| compound | space group | functional | surface formation energy [J m⁻²] |
|---|---|---|---|
| NbPdSi(112) | Pnma | r²SCAN | 2.07 |